Relaxed structures from a DFT study of N on O's site next to Zr on Al's site in Al2O3 (R-3c)

They can include metastable forms, forms that only their symmetry keeps from distorting, and reference structures, such as a clean host or a free molecule. Many lattices were held, and may come from another functional. Learned potentials proposed many of the starting structures, and made any amorphous part.

A supercell with the defect (31 Al, 1 N, 47 O and 1 Zr atoms, charge -1, net moment 1 μB), relaxed in r2SCAN:
80
Lattice="4.7596 8.2438 0 9.5191 0 0 4.7596 -2.7479 -8.6642" pbc="T T T"
Al 9.509 -0.01 -8.419
Al 14.282 -0.001 -8.421
Al 11.881 4.148 -8.436
Al 16.662 4.117 -8.421
O 10.448 -1.377 -7.567
O 7.854 -0.109 -7.591
O 12.626 -0.111 -7.571
O 15.014 1.494 -7.586
O 8.054 2.734 -7.582
O 12.828 2.768 -7.583
O 17.389 5.61 -7.568
O 5.656 -1.344 -7.524
O 10.228 1.453 -7.54
O 10.236 3.973 -7.548
O 15.041 4.015 -7.534
O 12.632 5.613 -7.547
Al 11.91 1.386 -6.752
Al 9.52 5.48 -6.75
Al 7.137 1.369 -6.74
Al 14.273 5.508 -6.738
Al 7.129 -1.374 -6.283
Al 9.521 2.733 -6.263
Al 14.289 2.766 -6.271
Al 11.9 -1.367 -6.241
O 8.765 -1.484 -5.456
O 13.372 1.403 -5.473
O 4.019 -1.483 -5.375
O 6.415 0.119 -5.42
O 11.173 0.115 -5.399
O 8.587 1.372 -5.419
O 6.417 2.635 -5.417
O 11.178 2.64 -5.419
O 8.797 4.217 -5.441
O 13.55 4.236 -5.408
O 10.975 5.49 -5.415
O 15.746 5.506 -5.379
Al 9.482 -0.003 -4.571
Al 4.78 0.051 -4.589
Al 7.159 4.094 -4.57
Al 11.897 4.12 -4.568
Al 7.147 1.377 -4.087
Al 11.886 1.414 -4.116
Al 9.565 5.478 -4.116
Al 14.231 5.472 -4.111
O 3.463 0.239 -3.32
O 10.23 1.277 -3.28
O 12.632 2.886 -3.257
O 10.453 4.103 -3.257
O 7.98 5.186 -3.275
O 12.592 5.377 -3.257
O 14.743 6.989 -3.319
O 8.001 0.03 -3.228
O 5.552 1.31 -3.237
O 7.871 2.813 -3.235
O 5.685 4.127 -3.247
O 10.243 6.988 -3.249
Zr 7.141 6.905 -2.501
Al 9.524 2.738 -2.404
Al 4.759 2.754 -2.403
Al 11.895 6.871 -2.402
Al 4.801 0.041 -1.916
Al 9.484 0.006 -1.882
Al 7.149 4.058 -1.896
Al 11.895 4.121 -1.924
O 6.431 -0.107 -1.064
O 4.053 1.508 -1.07
O 8.768 1.508 -1.069
O 6.214 2.724 -1.062
O 10.973 2.76 -1.081
O 4.022 4.004 -1.082
O 8.803 4.001 -1.067
O 11.169 5.6 -1.079
O 13.321 6.845 -1.068
N 1.596 -0.123 -1.025
O 6.391 5.445 -0.987
O 8.745 6.918 -0.993
Al 2.365 1.347 -0.267
Al 7.14 1.373 -0.221
Al 4.753 5.48 -0.228
Al 9.532 5.495 -0.226

A supercell with the defect (31 Al, 1 N, 47 O and 1 Zr atoms, charge -1, net moment 1 μB), relaxed in HSE06:
80
Lattice="4.7596 8.2438 0 9.5191 0 0 4.7596 -2.7479 -8.6642" pbc="T T T"
Al 9.509 -0.01 -8.418
Al 14.282 -0.001 -8.42
Al 16.662 4.117 -8.42
Al 11.88 4.151 -8.429
O 10.448 -1.376 -7.567
O 7.853 -0.109 -7.592
O 12.626 -0.111 -7.571
O 15.013 1.494 -7.587
O 8.054 2.734 -7.582
O 12.828 2.769 -7.582
O 17.388 5.61 -7.569
O 5.656 -1.343 -7.523
O 10.228 1.453 -7.54
O 10.235 3.972 -7.547
O 15.04 4.015 -7.535
O 12.633 5.614 -7.545
Al 11.91 1.386 -6.753
Al 9.519 5.481 -6.752
Al 7.137 1.369 -6.741
Al 14.273 5.508 -6.738
Al 7.129 -1.373 -6.282
Al 9.52 2.733 -6.262
Al 14.289 2.767 -6.27
Al 11.9 -1.367 -6.241
O 8.765 -1.484 -5.455
O 13.372 1.404 -5.472
O 4.019 -1.484 -5.378
O 6.414 0.12 -5.42
O 11.174 0.115 -5.399
O 8.587 1.371 -5.418
O 6.417 2.635 -5.417
O 11.178 2.64 -5.419
O 8.797 4.217 -5.442
O 13.55 4.237 -5.407
O 10.974 5.49 -5.415
O 15.745 5.506 -5.381
Al 9.482 -0.003 -4.571
Al 4.777 0.05 -4.591
Al 7.158 4.094 -4.572
Al 11.897 4.121 -4.569
Al 7.146 1.376 -4.085
Al 11.885 1.415 -4.114
Al 9.565 5.477 -4.116
Al 14.232 5.474 -4.109
O 3.456 0.231 -3.324
O 10.23 1.278 -3.279
O 12.631 2.887 -3.256
O 10.453 4.104 -3.257
O 7.976 5.189 -3.279
O 12.592 5.378 -3.256
O 14.755 6.99 -3.323
O 8.004 0.029 -3.228
O 5.549 1.308 -3.237
O 7.87 2.814 -3.234
O 5.684 4.126 -3.247
O 10.242 6.988 -3.249
Zr 7.145 6.9 -2.489
Al 9.524 2.739 -2.406
Al 4.758 2.753 -2.405
Al 11.895 6.872 -2.403
Al 4.801 0.04 -1.915
Al 9.488 0.006 -1.879
Al 7.148 4.056 -1.896
Al 11.895 4.122 -1.922
O 6.432 -0.107 -1.065
O 4.053 1.508 -1.071
O 8.768 1.508 -1.068
O 6.213 2.723 -1.062
O 10.972 2.761 -1.081
O 4.022 4.004 -1.082
O 8.802 4.001 -1.068
O 11.169 5.6 -1.079
O 13.322 6.845 -1.069
N 1.598 -0.124 -1.021
O 6.392 5.446 -0.989
O 8.744 6.917 -0.994
Al 2.364 1.347 -0.269
Al 7.139 1.372 -0.222
Al 4.754 5.48 -0.229
Al 9.531 5.495 -0.227

A supercell with the defect (31 Al, 1 N, 47 O and 1 Zr atoms, charge -1, net moment 1 μB), relaxed in PBEsol:
80
Lattice="4.7596 8.2438 0 9.5191 0 0 4.7596 -2.7479 -8.6642" pbc="T T T"
Al 9.509 -0.009 -8.417
Al 14.282 -0.002 -8.419
Al 11.884 4.145 -8.436
Al 16.661 4.118 -8.42
O 10.449 -1.376 -7.567
O 7.854 -0.11 -7.592
O 12.626 -0.113 -7.571
O 15.013 1.494 -7.586
O 8.055 2.735 -7.582
O 12.829 2.767 -7.582
O 17.387 5.612 -7.568
O 5.659 -1.342 -7.525
O 10.226 1.455 -7.541
O 10.237 3.972 -7.549
O 15.04 4.013 -7.536
O 12.632 5.613 -7.549
Al 11.907 1.385 -6.754
Al 9.521 5.482 -6.753
Al 7.138 1.369 -6.743
Al 14.274 5.506 -6.74
Al 7.131 -1.374 -6.28
Al 9.52 2.735 -6.26
Al 14.288 2.764 -6.268
Al 11.901 -1.367 -6.237
O 8.769 -1.487 -5.453
O 13.369 1.4 -5.469
O 4.023 -1.484 -5.376
O 6.418 0.12 -5.42
O 11.171 0.117 -5.401
O 8.586 1.373 -5.419
O 6.417 2.633 -5.418
O 11.177 2.639 -5.42
O 8.797 4.222 -5.439
O 13.55 4.235 -5.409
O 10.975 5.491 -5.417
O 15.744 5.504 -5.38
Al 4.781 0.049 -4.591
Al 9.483 -0.003 -4.574
Al 7.157 4.095 -4.571
Al 11.897 4.119 -4.571
Al 7.148 1.377 -4.087
Al 11.883 1.409 -4.111
Al 9.563 5.481 -4.112
Al 14.233 5.47 -4.108
O 3.462 0.232 -3.313
O 10.225 1.277 -3.281
O 12.63 2.885 -3.257
O 10.452 4.105 -3.257
O 7.975 5.195 -3.267
O 12.592 5.376 -3.257
O 14.751 6.989 -3.315
O 8.006 0.029 -3.228
O 5.55 1.307 -3.238
O 7.869 2.818 -3.236
O 5.686 4.126 -3.248
O 10.243 6.991 -3.25
Zr 7.139 6.909 -2.494
Al 9.523 2.74 -2.406
Al 4.758 2.752 -2.406
Al 11.896 6.871 -2.404
Al 4.798 0.039 -1.914
Al 9.486 0.007 -1.883
Al 7.149 4.061 -1.896
Al 11.895 4.121 -1.922
O 6.432 -0.109 -1.065
O 4.052 1.508 -1.07
O 8.768 1.51 -1.07
O 6.211 2.725 -1.063
O 10.972 2.759 -1.081
O 4.023 4.004 -1.083
O 8.804 4 -1.068
O 11.169 5.601 -1.08
O 13.321 6.846 -1.069
N 1.597 -0.126 -1.024
O 6.395 5.451 -0.989
O 8.739 6.918 -0.993
Al 2.365 1.347 -0.267
Al 7.139 1.373 -0.223
Al 4.753 5.483 -0.231
Al 9.532 5.494 -0.228

A supercell with the defect (31 Al, 1 N, 47 O and 1 Zr atoms, charge -1, net moment 1 μB), relaxed in RPBE:
80
Lattice="4.7596 8.2438 0 9.5191 0 0 4.7596 -2.7479 -8.6642" pbc="T T T"
Al 9.509 -0.009 -8.417
Al 14.283 -0.002 -8.419
Al 11.883 4.146 -8.441
Al 16.662 4.118 -8.419
O 10.445 -1.376 -7.566
O 7.855 -0.107 -7.593
O 12.628 -0.109 -7.57
O 15.015 1.491 -7.586
O 8.051 2.735 -7.582
O 12.825 2.768 -7.583
O 10.239 3.975 -7.55
O 17.389 5.608 -7.567
O 5.654 -1.344 -7.525
O 10.229 1.45 -7.54
O 15.043 4.017 -7.534
O 12.633 5.609 -7.549
Al 11.909 1.386 -6.755
Al 9.521 5.48 -6.754
Al 7.138 1.368 -6.743
Al 14.273 5.506 -6.741
Al 7.13 -1.374 -6.282
Al 9.52 2.734 -6.261
Al 14.288 2.765 -6.269
Al 11.901 -1.367 -6.237
O 8.766 -1.483 -5.454
O 13.373 1.401 -5.471
O 4.019 -1.48 -5.373
O 6.415 0.115 -5.42
O 11.17 0.112 -5.398
O 8.59 1.372 -5.419
O 6.415 2.637 -5.418
O 11.175 2.642 -5.42
O 8.796 4.217 -5.44
O 13.548 4.232 -5.409
O 10.979 5.491 -5.417
O 15.75 5.506 -5.377
Al 9.482 -0.004 -4.572
Al 4.781 0.05 -4.591
Al 7.159 4.094 -4.571
Al 11.897 4.119 -4.571
Al 7.148 1.377 -4.088
Al 11.882 1.412 -4.112
Al 9.566 5.48 -4.114
Al 14.232 5.468 -4.109
O 3.46 0.239 -3.313
O 10.229 1.279 -3.278
O 12.633 2.883 -3.257
O 10.45 4.103 -3.257
O 7.982 5.191 -3.268
O 12.592 5.38 -3.257
O 14.746 6.984 -3.313
O 8.001 0.03 -3.228
O 5.553 1.312 -3.238
O 7.872 2.813 -3.235
O 5.683 4.127 -3.247
O 10.244 6.987 -3.249
Zr 7.14 6.907 -2.505
Al 9.524 2.74 -2.406
Al 4.759 2.753 -2.406
Al 11.896 6.872 -2.404
Al 4.799 0.04 -1.913
Al 9.487 0.007 -1.88
Al 7.15 4.06 -1.895
Al 11.895 4.121 -1.923
O 6.43 -0.105 -1.064
O 4.05 1.506 -1.069
O 8.767 1.506 -1.068
O 6.215 2.725 -1.062
O 10.976 2.758 -1.082
O 4.021 4.008 -1.083
O 8.802 4.004 -1.067
O 11.167 5.597 -1.08
O 13.325 6.846 -1.068
N 1.596 -0.124 -1.026
O 6.393 5.447 -0.989
O 8.743 6.92 -0.993
Al 2.365 1.344 -0.27
Al 7.139 1.373 -0.222
Al 4.754 5.483 -0.231
Al 9.53 5.494 -0.229
